Calculated properties

[DFT (r2SCAN)] MgAgAuGa [F-43m, cubic]: modulus of rigidity (G) = 21.5 GPa, elastic modulus = 60.1 GPa, Poisson's ratio σ = 0.39, mass density = 9.80 g/cc, bulk modulus of elasticity = 95.1 GPa, AU = 7.6